{"formula": "AlGaB2N4", "sg": "P3m1, no. 156", "case": "+1.5% equibiaxial strain in (0001)", "xc": "DFT-PBEsol", "strain perpendicular to the (0001) plane [%]": -0.423}
{"formula": "3R-molybdenum diselenide", "case": "-1% equibiaxial strain in (0001)", "xc": "PBE+D3(BJ)", "strain perpendicular to the (0001) plane [%]": 0.624}
{"formula": "CuPt-ordered In2SbAs", "sg": "R3m, no. 160", "case": "-1.2% equibiaxial strain in (0001)", "xc": "DFT-PBEsol", "strain perpendicular to the (0001) plane [%]": 0.758}
{"formula": "Ga2InScO6", "sg": "R3, no. 146", "case": "+2.4% equibiaxial strain in (0001)", "xc": "DFT-PBEsol", "strain perpendicular to the (0001) plane [%]": -2.073}
{"formula": "GeSi3", "sg": "R3m, no. 160", "case": "+2% equibiaxial strain in (0001)", "xc": "DFT-PBEsol", "strain perpendicular to the (0001) plane [%]": -0.839}
{"formula": "W5Ge3", "sg": "P63/mcm, no. 193", "case": "+0.75% equibiaxial strain in (0001)", "xc": "DFT-PBEsol", "strain perpendicular to the (0001) plane [%]": -0.549}
{"formula": "InCu2ScO4", "sg": "P-3m1, no. 164", "case": "+2% equibiaxial strain in (0001)", "xc": "DFT-PBEsol", "strain perpendicular to the (0001) plane [%]": -1.184}
{"formula": "Sn2Si4C5Ge", "sg": "P3m1", "case": "+1.5% biaxial strain in the (0001) plane", "xc": "DFT-PBE", "strain perpendicular to the (0001) plane [%]": -0.569}
{"formula": "Al3Ga5Se6S2", "sg": "P3m1, no. 156", "case": "+1% equibiaxial strain in (0001)", "xc": "PBE+D3(BJ)", "strain perpendicular to the (0001) plane [%]": -0.576}
{"formula": "wurtzite zinc selenide", "sg": "P63mc, no. 186", "case": "+0.75% equibiaxial strain in (0001)", "xc": "DFT-PBEsol", "strain perpendicular to the (0001) plane [%]": -0.447}
{"formula": "NbTaLi2S6", "sg": "R3, no. 146", "case": "-1% equibiaxial strain in (0001)", "xc": "DFT-PBE", "strain perpendicular to the (0001) plane [%]": 0.731}
{"formula": "Mo2SSe3", "sg": "P3m1, no. 156", "case": "+1% equibiaxial strain in (0001)", "xc": "rev-vdW-DF2", "strain perpendicular to the (0001) plane [%]": -0.477}
{"formula": "hexagonal nickel antimonide", "case": "+2% equibiaxial strain in (0001)", "xc": "DFT-PBEsol", "strain perpendicular to the (0001) plane [%]": -1.741}
{"formula": "TiPBr", "sg": "P3m1, no. 156", "case": "-1.5% equibiaxial strain in (0001)", "xc": "PBE+D3(BJ)", "strain perpendicular to the (0001) plane [%]": 0.478}
{"formula": "Hf5SnN8", "sg": "R-3m, no. 166", "case": "-2% equibiaxial strain in (0001)", "xc": "DFT-PBE", "strain perpendicular to the (0001) plane [%]": 1.632}
{"formula": "FeCr3O6", "sg": "R3, no. 146", "case": "-2% equibiaxial strain in (0001)", "xc": "DFT-PBE", "strain perpendicular to the (0001) plane [%]": 2.120}
{"formula": "WC-type tantalum nitride", "case": "+1% equibiaxial strain in (0001)", "xc": "DFT-PBEsol", "strain perpendicular to the (0001) plane [%]": -0.359}
{"formula": "TiS2 (titanium disulfide)", "sg": "P-3m1, no. 164", "case": "-1.5% equibiaxial strain in (0001)", "xc": "PBE+D3(BJ)", "strain perpendicular to the (0001) plane [%]": 0.610}
{"formula": "NbTa3Li2Ag2O12", "sg": "R3, no. 146", "case": "-1.6% equibiaxial strain in (0001)", "xc": "DFT-PBEsol", "strain perpendicular to the (0001) plane [%]": 1.328}
{"formula": "Ta2SrBa3O9", "sg": "P-3m1, no. 164", "case": "-4.5% equibiaxial strain in (0001)", "xc": "DFT (LDA)", "strain perpendicular to the (0001) plane [%]": 6.076}
{"formula": "α-germanium nitride", "case": "-1% equibiaxial strain in (0001)", "xc": "DFT (r2SCAN)", "strain perpendicular to the (0001) plane [%]": 0.656}
{"formula": "WSiC2", "sg": "P3m1, no. 156", "case": "-3.6% equibiaxial strain in (0001)", "xc": "DFT-PBEsol", "strain perpendicular to the (0001) plane [%]": 1.966}
{"formula": "PbGeMo2Te6", "sg": "R3", "case": "+2% biaxial strain in the (0001) plane", "xc": "rev-vdW-DF2", "strain perpendicular to the (0001) plane [%]": -2.806}
{"formula": "Pb2SnSi3Ge6", "sg": "P31m, no. 157", "case": "-2.4% equibiaxial strain in (0001)", "xc": "DFT (r2SCAN)", "strain perpendicular to the (0001) plane [%]": 0.836}
{"formula": "4H-SiC", "sg": "P63mc", "case": "+4.5% biaxial strain in the (0001) plane", "xc": "DFT-PBE", "strain perpendicular to the (0001) plane [%]": -0.756}
{"formula": "AlPtTa3Nb3", "sg": "R3, no. 146", "case": "+1.5% equibiaxial strain in (0001)", "xc": "DFT (r2SCAN)", "strain perpendicular to the (0001) plane [%]": -1.473}
{"formula": "GaInSc2O6", "sg": "P-3m1, no. 164", "case": "-1.6% equibiaxial strain in (0001)", "xc": "DFT-PBEsol", "strain perpendicular to the (0001) plane [%]": 0.991}
{"formula": "Si5Ge3Sn2", "sg": "R3m, no. 160", "case": "+1.5% equibiaxial strain in (0001)", "xc": "DFT-PBE", "strain perpendicular to the (0001) plane [%]": -0.556}
{"formula": "2H-molybdenum ditelluride", "sg": "P63/mmc, no. 194", "case": "+1.5% equibiaxial strain in (0001)", "xc": "rev-vdW-DF2", "strain perpendicular to the (0001) plane [%]": -0.796}
{"formula": "alpha-Ga2O3", "sg": "R-3c", "case": "+3% biaxial strain in the (0001) plane", "xc": "DFT-PBEsol", "strain perpendicular to the (0001) plane [%]": -2.205}
{"formula": "calcite-type sodium nitrate", "case": "+2.4% equibiaxial strain in (0001)", "xc": "DFT-PBEsol", "strain perpendicular to the (0001) plane [%]": -2.623}
{"formula": "GaInZn3O6", "sg": "R3m, no. 160", "case": "+2.4% equibiaxial strain in (0001)", "xc": "DFT-PBEsol", "strain perpendicular to the (0001) plane [%]": -2.168}